Simulation summary

## Ga$_{3}$TeSe$_{2}$ (space group Cm)
PET-OMAD-S+D3(BJ) (machine-learned potential) results
shear modulus (Hill average): 20.19 GPa
Young's modulus (Hill average): 50.58 GPa
Poisson's ratio (Hill average): 0.253